Computed values

- bare W(110) slab, reaction Mo(cht)(CO)3 → Mo(cht)(CO)2* + CO* (Mo(cht)(CO)3 = tricarbonyl(cycloheptatriene)molybdenum) at a full inhibitor layer of aniline (bound by aniline → C6H6N* + ½ H2; 2.7 per nm²), in-plane cell area 1.48 nm², pressure of the gas 10 Pa: transition-state theory on rev-vdW-DF2//r²SCAN+rVV10 (remark: not checked against measurements; from a constrained structure, not a true saddle; with estimated vibrations) Arrhenius activation energy referenced to the adsorbed state at 250 °C 0.01 eV, log10 of the rate constant from the adsorbed state in s⁻¹ at 250 °C 9.6, log10(k_rev/s⁻¹) at 250 °C 4.2, log10(r_fwd / s⁻¹) per site at 250 °C, reverse reaction neglected 1.1